Simulation summary

We ran r2SCAN on orthorhombic Ir$_{5}$W in Cmmm and found that its near-Fermi-level density of states (DOS, window half-width ≈ 0.2 eV) is 0.609 states/eV per atom.
We ran PBEsol on L12 AlPt$_{3}$ (+1.6% biaxial strain in the (110) plane) and found that its near-Fermi-level density of states (DOS, window half-width ≈ 0.2 eV) is 0.674 states/eV per atom, its avg. Fermi velocity v$_{F}$ is 3.820 10⁵ m/s, its elastic strain energy is 10.02 meV per atom and its mean in-plane stress σ$_{∥}$ (positive = tensile) is 6.745 GPa.
When orthorhombic PSeV in Immm is calculated with r2SCAN, the near-Fermi-level density of states (DOS, window half-width ≈ 0.2 eV) is 0.375 states/eV per atom, the degree of spin polarisation around E$_{F}$ is 53.02 % and the maximum local spin moment is 0.910 μ_B.
We ran HSE06 on tetragonal N$_{4}$Nb$_{3}$Zr in I4/mmm and found that its near-Fermi-level density of states (DOS, window half-width ≈ 0.2 eV) is 0.390 states/eV per atom.
When B2 CoGa (at 6 GPa) is calculated with LDA, the near-Fermi-level density of states (DOS, window half-width ≈ 0.2 eV) is 0.660 states/eV per atom and the avg. Fermi velocity v$_{F}$ is 2.805 10⁵ m/s.
When tetragonal SiZn$_{4}$ in I4/m is calculated with r2SCAN, the near-Fermi-level density of states (DOS, window half-width ≈ 0.2 eV) is 0.277 states/eV per atom, the isotropically averaged Drude plasma energy is 10.15 eV, the intraband plasma energy for polarisation parallel to the basal plane is 10.05 eV, the Drude ħω_p (c-axis component) is 10.34 eV, the orientation-averaged ρλ product is 7.212 10⁻¹⁶ Ω m² and the ρ$_{0λ}$ within the basal plane is 7.292 10⁻¹⁶ Ω m².
We ran HSE06 on rhombohedral Lu$_{2}$PtRu$_{3}$ in R-3m (on the lattice of La2Ru3Pt) and found that its near-Fermi-level density of states (DOS, window half-width ≈ 0.2 eV) is 0.408 states/eV per atom.
We ran rVV10 on TiPt2S2Se4 in P3m1 and found that its near-Fermi-level density of states (DOS, window half-width ≈ 0.2 eV) is 0.261 states/eV per atom.
We ran WC on tetragonal BaCuGaSn$_{2}$ in I4mm (on the lattice of BaPtGaSn2) and found that its near-Fermi-level density of states (DOS, window half-width ≈ 0.2 eV) is 0.341 states/eV per atom.
We ran HSEsol+SOC on rhombohedral AlBaPdZn in R3m and found that its near-Fermi-level density of states (DOS, window half-width ≈ 0.2 eV) is 0.553 states/eV per atom and its avg. Fermi velocity v$_{F}$ is 5.852 10⁵ m/s.
When Au5AgZn in P4/mmm is calculated with HISS+SOC, the near-Fermi-level density of states (DOS, window half-width ≈ 0.2 eV) is 0.200 states/eV per atom.
We ran HSE06 on TaNi2Cu in Pmmm and found that its near-Fermi-level density of states (DOS, window half-width ≈ 0.2 eV) is 0.540 states/eV per atom, its avg. Fermi velocity v$_{F}$ is 4.781 10⁵ m/s, its shear modulus (VRH average) is 52.26 GPa, its E$_{VRH}$ is 144.0 GPa, its Poisson's ratio (Voigt–Reuss–Hill average) is 0.377 and its longitudinal sound velocity v$_{l}$ (polycrystalline) is 4.717 km/s.
When tetragonal Ba$_{2}$O$_{6}$SnTa in P4/mmm (+1.5% uniaxial strain along [110]) is calculated with r2SCAN, the near-Fermi-level density of states (DOS, window half-width ≈ 0.2 eV) is 0.096 states/eV per atom, the elastic strain energy is 2.217 meV per atom and the applied uniaxial stress (σ > 0 for tension) is 3.264 GPa.
When monoclinic Se$_{2}$SnTe$_{2}$Ti in C2/m is calculated with optB88-vdW, the near-Fermi-level density of states (DOS, window half-width ≈ 0.2 eV) is 0.475 states/eV per atom.
We ran TPSS on tetragonal Ge$_{2}$MoNi$_{2}$Pd in P4mm (-1.5% uniaxial strain along [001]) and found that its near-Fermi-level density of states (DOS, window half-width ≈ 0.2 eV) is 0.826 states/eV per atom.
We ran r2SCAN on Cu2ZnSnSe3Te in Cm (+2.4% biaxial strain in the (001) plane, other dimensions held) and found that its near-Fermi-level density of states (DOS, window half-width ≈ 0.2 eV) is 0.062 states/eV per atom, its elastic strain energy is 10.89 meV per atom and its mean in-plane stress σ$_{∥}$ (positive = tensile) is 2.805 GPa.
When trigonal HfSeTe in P3m1 (at 3 GPa) is calculated with MS2, the near-Fermi-level density of states (DOS, window half-width ≈ 0.2 eV) is 0.199 states/eV per atom and the avg. Fermi velocity v$_{F}$ is 3.851 10⁵ m/s.
When monoclinic Ga$_{2}$Si$_{2}$Y in C2/m is calculated with r2SCAN, the near-Fermi-level density of states (DOS, window half-width ≈ 0.2 eV) is 0.404 states/eV per atom, the isotropically averaged Drude plasma energy is 6.091 eV and the orientation-averaged ρλ product is 11.45 10⁻¹⁶ Ω m².
When cubic C$_{4}$CrNb$_{3}$ in Pm-3m (+1% biaxial strain in the (001) plane) is calculated with LDA (VWN), the near-Fermi-level density of states (DOS, window half-width ≈ 0.2 eV) is 0.411 states/eV per atom, the degree of spin polarisation around E$_{F}$ is 9.54 % and the maximum local spin moment is 1.903 μ_B.
We ran r2SCAN on cubic Os$_{2}$SnTi in Fm-3m (on the lattice of TiOs2Ge) and found that its near-Fermi-level density of states (DOS, window half-width ≈ 0.2 eV) is 0.037 states/eV per atom.
When tetragonal TaTi$_{3}$ in I4/mmm is calculated with LDA, the near-Fermi-level density of states (DOS, window half-width ≈ 0.2 eV) is 1.571 states/eV per atom and the avg. Fermi velocity v$_{F}$ is 2.615 10⁵ m/s.
When orthorhombic Al$_{4}$NiRhRu$_{2}$ in Pmm2 (-3% uniaxial strain along [100]) is calculated with HSE06, the near-Fermi-level density of states (DOS, window half-width ≈ 0.2 eV) is 0.154 states/eV per atom, the elastic strain energy is 12.03 meV per atom and the applied uniaxial stress (σ > 0 for tension) is -10.04 GPa.
We ran PBEsol on cubic CoFe$_{2}$Sn in F-43m and found that its near-Fermi-level density of states (DOS, window half-width ≈ 0.2 eV) is 0.650 states/eV per atom, its avg. Fermi velocity v$_{F}$ is 3.390 10⁵ m/s, its degree of spin polarisation around E$_{F}$ is -15.99 %, its shear modulus (VRH average) is 68.92 GPa, its E$_{VRH}$ is 184.0 GPa and its C$_{11}$ is 230.6 GPa.
When orthorhombic Al$_{2}$NiTi in Cmcm is calculated with r2SCAN+rVV10 (remark: doubtful: the average over energy may be far from the value at the Fermi level itself, and can even change the other way), the near-Fermi-level density of states (DOS, window half-width ≈ 0.2 eV) is 0.514 states/eV per atom.